DFT results

r2SCAN gives Cr on B's site in cubic BAs in F-43m (in its lowest form at each charge) (remark: not checked against measurements) a relaxation volume (charge 0) of 15.8 Å³, a slope of the formation energy with tensile biaxial strain in the (001) plane (charge 0, minimum over orientations) of -265 meV/%, a slope of the formation energy with tensile biaxial strain in the (001) plane (charge 0, maximum over orientations) of -188 meV/%, a slope of the formation energy with tensile strain under uniaxial stress along [110] (charge 0, minimum over orientations) of -194 meV/% and a slope of the formation energy with tensile strain under uniaxial stress along [110] (charge 0, maximum over orientations) of -67 meV/%.
rev-vdW-DF2 gives the band of the antisymmetric N-H stretch of hydrogen-bonded NH2 bonded to Si (2 modes per cell) at the reacting site before the step N-H* + SiMe3(NMe2) → N-SiMe3* + HNMe2 on (101̄0)-oriented β-Si₃N₄ with 4.5 NH₂ and 4.5 NH surface species per nm² (in-plane cell area of 1.3 nm²) (remark: such values missed their lab check in r2SCAN+rVV10) a harmonic wavenumber (intensity-weighted mean) of 3420 cm-1.
RPBE//r²SCAN+rVV10 gives the reaction Sn(C2H5)* + F* + Zn(C2H5)2(g) → Sn(C2H5)2* + ZnF(C2H5)(g) at a top Sn atom (originally bonded to 6 F) on SnF₄ (001) (surface area of 1.65 nm² per cell) (remark: not checked against measurements; a state may be metastable) a reaction energy of the ligand's uptake of 1.04 eV.
LAK on r²SCAN geometries gives an O atom (bonded to 1 In, 1 Ga and 1 Zn; 3.58 Å from the defect) at interstitial H (charge -1; as a hydroxyl; nearest metals In at 2.6 Å, In at 2.7 Å, Ga at 2.7 Å, In at 2.8 Å and In at 3.0 Å) in amorphous indium gallium zinc oxide with an atomic ratio of In:Ga:Zn = 2:1:2 (remark: such values missed their lab check; a learned potential made the glass; it may ionize in a larger cell; metals trap two of the electrons, and in HSE06 such forms are almost never as stable as charge +1; includes a lasting rearrangement of the glass) a quadrupole coupling C_Q of ¹⁷O of 5.56 MHz.
r²SCAN+rVV10 gives the Sb_B–H_ad complex in free-standing monolayer h-BN a most stable charge with Fermi level in mid gap of 0.00 e.
r²SCAN+rVV10 predicts that the reaction In-O + NH3 → In-NH2 + H-O of one molecule with one In-O bond in non-crystalline InGaZnO₄ (at one 2.19 Å bond picked as typical, with the attacked In bonded to 6 O, and the leaving O to 4 In at angles of 108°, 112° and 139° to the bond, with the molecule beside it, before it reacts) (remark: a learned potential made the glass) has a distance from the attacked In to the leaving O of 2.30 Å, a distance from the attacked In to the molecule's N of 2.30 Å, a distance from the molecule's N to the transferred H of 1.03 Å and a distance from the leaving O to the transferred H of 2.85 Å.
ωB97M-V//r²SCAN+rVV10 gives GaMe3 adsorbed on fluorinated bixbyite Y2O3(111), with 9.3 F per nm² (not dissociated, surface concentration 0.52E14 cm-2) (remark: not checked against measurements; one of several forms of this termination) an adsorption energy (negative if bound) of -1.49 eV.
r2SCAN gives B substituting for Si at the Σ9 (221)[1-10] symmetric tilt grain boundary in diamond-cubic Si (Si site at 2.9 Å from the boundary plane, net charge 0, 1 solute/1.33 nm²) (remark: not checked against measurements; its zero is rough, as the thin grains aren't like the bulk; a carrier is delocalized, so it depends on the cell's size) a segregation energy from a substitutional site in bulk Si (negative if bound) of 0.04 eV.
r²SCAN on HSE06 geometries predicts that Os on Sn's site in rutile SnO2 in P42/mnm (charge +3, spin 1/2, about D2h symmetry, nucleus: O with 1 Os at 1.89 Å and 2 Sn at 2.18 to 2.23 Å, 1.89 Å from the atom with the most spin, mean of 4 alike) has a quadrupole coupling eQVzz/h of ¹⁷O of -2.75 MHz and a net spin on the atom (in its Voronoi cell) of 0.059 electrons.
HSE06//r²SCAN+rVV10 gives the reaction 1/2 O2(g) → O(surface) on (100) surface of Si₀.₅Ge₀.₅, reconstructed p(2×2) with buckled dimers and initially bare, after adsorbing 9.8 O per square nanometre (surface area of 1.23 nm² per cell) (remark: r2SCAN+rVV10 missed its lab check on metals; a rebuilt layer, which a real surface needn't reach; one random arrangement of the alloy) a mean reaction energy (from zero up to this coverage) of -4.01 eV and a mean reaction energy (from 6.5 per nm² up to this coverage) of -4.01 eV.
r²SCAN+rVV10 predicts that the ligand transfer F* + SiCl2(CH3)2 → Cl* + SiFCl(CH3)2, which hands Cl to a top Ga atom (originally bonded to 3 F and 2 O) on fluorinated β-Ga2O3(010), with 11.6 F per nm² (1.37 nm² cell) (remark: not checked against measurements; the ligand ends on another atom; the surface is metastable, as it has a lower form) has a reaction energy (from the separated reactants to the separated products) of -0.80 eV and a desorption energy of the gaseous product of 0.42 eV.
PBEsol gives the band of the O-H stretch of weakly hydrogen-bonded OH bonded to Si (the lower in wavenumber of 2 such; one mode per cell) at the reacting site after the step O-Hf(C5H5)(OH)2* + H2O → O-Hf(OH)3* + CpH (earlier: HfCp(NMe2)3 binds at O-H and loses NMe2 as HNMe2, then H2O replaces the grafted group's NMe2 with OH, releasing HNMe2 (twice)) on α-cristobalite SiO2(101) with 4.9 single silanols per nm² (1.6 nm² cell) (remark: not checked against measurements; the product may have lower forms) an infrared intensity (per cell, field normal to the surface) of 1.3 km/mol.
PBEsol ΔSCF on r²SCAN+rVV10 geometries gives an N atom (in C6H14N; bonded to 2 C, and to Ga of the surface) of the adsorbed product of the step SiH3(NiPr2) → SiH3* + NiPr2* on bare, unpassivated (110) GaAs (at a coverage of 0.74/nm²) (remark: not checked against measurements; the product may have lower forms) a core-level N 1s binding-energy shift (relative to N bonded to 2 C and Si in gaseous SiH3(NiPr2)) of -1.84 eV.
r2SCAN gives R3m-structured InGaZnO₄ with 4.9×10²⁰ Ta atoms per cubic centimeter in place of 4% of its Ga atoms (periodically doped crystal with unmixed Ga and Zn layers, dopants neutral, r2SCAN cell kept as before doping) (remark: not checked against measurements) a mean linear lattice strain if the cell were freed of 0.282 %, a lattice strain along c if the cell were freed of 0.161 %, a lattice strain perpendicular to c if the cell were freed of 0.342 %, a linear lattice strain per dopant density of 5.75 Å³ and a calculated change in the band gap from the dopants' lattice strain alone of -0.030 eV.
HSE06 (partly with r²SCAN force constants) + T-matrix and Boltzmann transport gives Fᵢ in sapphire (Al₂O₃) (charge state +1, free-carrier scattering neglected, directionally averaged) (remark: the same calculation in r2SCAN missed its lab check on dopants that give free carriers; the defect's scattering is probably a little low; may not be converged in the phonon mesh) a threshold defect concentration (lowering the lattice thermal conductivity at 300 K by 10%) of 3e+19 cm⁻³ and a threshold defect concentration (lowering the lattice thermal conductivity at 300 K by 50%) of 4.4e+20 cm⁻³.
B3LYP-D4/C-PCM predicts that the second intermediate in the aqueous cleavage of the Ge-O bond of Ge(OH)3-OSiH3 (a cluster model of SiGe's oxide) by HF (4 further explicit waters, etchant at 1 mol/L, associative path; at this point: adduct) has a Ge-O distance (bond to the leaving group) of 2.008 Å, a Ge-F distance (new bond) of 1.838 Å and an angle between the new bond and the bond to the leaving group of 177 degrees.
r2SCAN predicts that the arsenic vacancy with added fluorine near the interface of pseudomorphic In₀.₅Ga₀.₅As on InP(001) (distance from interface 1 into the In₀.₅Ga₀.₅As: 0.8 Å) (remark: one site in one model; not checked against measurements) has a binding energy (positive if bound) relative to a free F atom (charge +2 before and after) of 5.60 eV and a binding energy (positive if bound) relative to a free F atom (charge +1 before and after) of 4.59 eV.
LAK ΔSCF on r²SCAN geometries gives an O atom (of a hydroxyl; neighbours Zn at 1.98 Å (which has 4 O), Zn at 2.01 Å (5 O), Zn at 2.14 Å (5 O); H at 0.968 Å; 0.97 Å from the defect) at interstitial H (charge -1; as a hydroxyl; nearest metals Zn at 2.2 Å, Zn at 2.3 Å, Zn at 2.4 Å, Zn at 2.4 Å and Zn at 2.5 Å) in a-In-Zn-O (cation ratio In:Zn = 1:5) (remark: a learned potential made the glass; metals trap two of the electrons, and in HSE06 such forms are almost never as stable as charge +1; includes a lasting rearrangement of the glass; without the cell's charged background, about 0.2 eV higher per unit of positive charge) a core-level O 1s binding-energy shift (relative to its element's mean in the defect-free film) of 1.11 eV.
PBE0-D3(BJ)//ωB97X-D3(BJ) predicts that the gas-phase abstraction Rh(EtCp)(chd) + OH → Rh(cyclo[C(CH2CH2)CHCHCHCH])(chd) + H2O (chd: 1,3-cyclohexadiene) (remark: the same calculation in ωB97M-V missed its lab check on transition metals' reaction enthalpies) has a reaction enthalpy at 298 K of -70.7 kJ/mol.
HSE06-D3(BJ) on r²SCAN+rVV10 geometries gives single Cl atom on free-standing 1H-WSe₂ (monolayer), two Se vacancies, one per face, at the shortest possible distance (at the point of landing) a net spin moment of 1 μB and a calculated gap between the filled and empty levels at Γ (in a periodic sheet of 79 atoms) of 1.02 eV.
HISS predicts that near-interfacial C-site Si in the SiO₂/4H-SiC(112̄0) system (in 4H-SiC, 3.8 Å from interface 1, site coordinated by 4 Si) (remark: one site in one model; the same calculation in HSE06 missed its lab check) has an effective correlation energy U (charge +1) of 0.54 eV.
PBEsol on HSE06 geometries predicts that the Cᵢ–S_{C} complex in 4H-SiC (4H polytype, charge +1, spin 1/2, on the hexagonal site of C, about C1 symmetry, nucleus: S with 4 Si at 2.14 to 2.20 Å, part of the defect, 2.68 Å from the atom with the most spin) (remark: the isotropic part lacks core polarization) has an isotropic ³³S hyperfine coupling a of 25.3 MHz and an axial ³³S hyperfine coupling b (A∥ = a + 2b) of 1.85 MHz.
r2SCAN predicts that FeAl in Pm3̄m, #221 ([100] tensile deformation with full transverse and shear relaxation) (remark: a lower, probably false magnetic state was set aside; run without spin, though a magnetic state lies lower at the highest stress; past the first instability in r2SCAN) has a lowest phonon frequency (over a small supercell's wavevectors without the translations, negative if imaginary, at 7.5% tensile strain) of -2.17 THz, a lowest phonon frequency (over a small supercell's wavevectors without the translations, negative if imaginary, at 10% tensile strain) of -3.12 THz and a lowest phonon frequency (over a small supercell's wavevectors without the translations, negative if imaginary, at 17.5% tensile strain) of -4.68 THz.
harmonic transition-state theory on r²SCAN+rVV10//rev-vdW-DF2 gives the reaction Si₂Cl₆* → SiCl₂SiCl₃* + Cl* on Si-terminated TaSi₂(101̄2) precovered with 2.6 N(CH₃)₂ per nm² (in-plane cell area 1.53 nm²) (remark: the same calculation in rev-vdW-DF2 missed its lab check on clean surfaces' barriers; may be too fast, as any rise to the separated fragments isn't counted) a log10 of the forward rate constant in s⁻¹ (200 °C) of -0.8, a log10 of the forward rate constant in s⁻¹ (300 °C) of 1.6, a log10 of the forward rate constant in s⁻¹ (400 °C) of 3.3 and a log10 of the reaction probability per collision from the gas (300 °C, if the layer doesn't block it) of -9.6.